crystal	symmetry	system	theory	remark	result
SrZrGe2O7	C2, No. 5	-	DFT-PBEsol	-	theoretical minimum direct band gap 3.889 eV
Ga2AlN2P	Imm2	-	DFT-PBEsol	-	average volume per atom 13.7 Å3/atom
K2Cs2SSe	P4mm	-	DFT-HSE06	-	theoretical band-gap energy 2.62 eV
Rh2Ni3	I4/mmm, No. 139	-	PET-OMat-S (machine-learned potential)	-	softest optical mode frequency at q = 0 (negative if unstable) 105.4 1/cm
La2Pd3	Immm	-	HISS	-	average volume per atom 22.8 Å3/atom
BaAu2SiTe3Se	P1, No. 1	ε_[100] = +0.8%, uniaxial	DFT-HSE06	-	a-axis lattice constant 7.085 Å; cell length b 7.105 Å; unit-cell parameter c 6.991 Å; crystallographic density D_x 6.443 g/cm3; mean nearest-neighbour distance 2.577 Å; smallest first-neighbour distance of tellurium 2.526 Å
MoNbPd4	Pmmm	-	DFT-PBEsol	-	DOS within ~0.2 eV of E_F 0.636 states/eV per atom; arithmetic mean of the Voigt and Reuss shear moduli 101.2 GPa; Young's modulus E in the Hill approximation 265.6 GPa; directionally averaged bare plasma frequency 5.554 eV; direction-averaged ρλ 8.697 10⁻¹⁶ Ω m²; Poisson's ratio (Voigt–Reuss–Hill average) 0.313
Ta2WNb2	I4mm, No. 107	-	DFT-r2SCAN	-	formation enthalpy -0.02 eV per atom
In5GaAs2Sb4	C2, No. 5	(001) biaxial strain, ε = +4.5%	DFT-r2SCAN	without LO-TO splitting	highest-frequency Γ mode without LO–TO splitting 199 1/cm
K2BaS2	I4/mmm, No. 139	-	r2SCAN0	-	average volume per atom 29.7 Å3/atom
PtNiSi	P3m1	-	vdW-DF-C09	-	DOS within ~0.2 eV of E_F 0.436 states/eV per atom
B2PSb	P-4m2, No. 115	-	B3PW91	-	theoretical band-gap energy 1.74 eV